Computed values

Formula; Space group; System; Theory; Remark; Result
Zr₂PbSrO₆; Pmm2; -; GGA-PBEsol; doubtful; harmonic average of the effective mass of holes over crystal directions 1.859 mₑ
ordered AlP₀.₅As₀.₅; R3m; -; PBE+D3; -; "harmonic average of the effective mass of holes over crystal directions 0.285 mₑ; Hill-averaged shear modulus GH 44.53 GPa; Hill Young's modulus EH 111.9 GPa; C11 144.6 GPa; C12 47.30 GPa"
ordered AlP₀.₆As₀.₄; R3m; under biaxial strain of +4.5% in the (0001) plane; GGA-PBEsol; -; "harmonic average of the effective mass of holes over crystal directions 0.277 mₑ; strain energy Es 43.49 meV atom⁻¹; mean biaxial stress (tension positive) 6.822 GPa"
YGaIn₂N₄; Pm; +2% uniaxial deformation along [001], cell otherwise fixed; DFT-LDA; -; harmonic average of the effective mass of holes over crystal directions 1.905 mₑ
MoSeS; C2/m; under biaxial strain of +2% in the (100) plane, other dimensions fixed; PBE+D3(BJ); -; "harmonic average of the effective mass of holes over crystal directions 0.753 mₑ; strain energy Es 10.76 meV atom⁻¹; mean biaxial stress (tension positive) 4.668 GPa"
ordered Ga₀.₅In₁.₅O₃; R3; -; DFT-LDA; doubtful; harmonic average of the effective mass of holes over crystal directions 1.706 mₑ
ordered Al₀.₅Ga₀.₅N; P3m1; -; GGA-PBEsol; -; harmonic average of the effective mass of holes over crystal directions 0.675 mₑ
CSnO₄; C2; -; GGA-PBEsol; -; harmonic average of the effective mass of holes over crystal directions 2.600 mₑ
Mg₂Ge₂N₃Cl₃; R3; -; DFT-LDA; -; harmonic average of the effective mass of holes over crystal directions 0.952 mₑ
ordered W₀.₅Mo₀.₅Se₂; -; two-dimensional structure, in-plane strain: +2%, biaxial; r2SCAN meta-GGA; doubtful; harmonic average of the effective mass of holes over crystal directions 2.292 mₑ
ScCuF₄; R3̄m; -; GGA-PBE; doubtful; harmonic average of the effective mass of holes over crystal directions 5.087 mₑ
HgCdPCl; Pmm2; under biaxial strain of -1.2% in the (010) plane; r2SCAN+rVV10; doubtful; harmonic average of the effective mass of holes over crystal directions 0.478 mₑ